Simulation summary

1. BiGaO3 [Pcca], (001) surface, 19.8 Å film: HSE theoretical E_gap 3.0 eV
2. Hf3SSe3Te2 [P3m1, trigonal], neutral missing S atom, 36-atom cell, from the pure elements: r2SCAN+D3(BJ) formation energy E_f 5.0 eV
3. (11-20)-oriented ordered Hg0.25Zn0.75S surface [P3m1, trigonal], 3.9 Å film: LDA (remark: doubtful: it includes the strain energy of another functional's geometry) γ_surf 0.4 J/m²
4. Cd4Hg2SSe5 [R3, rhombohedral], neutral missing Hg atom (site 2 of 2), 24-atom cell: r²SCAN mean radial shift ⟨Δr⟩ of the defect's first neighbours (negative if inward) -0.186 angstrom, largest displacement magnitude among host-lattice atoms 0.205 angstrom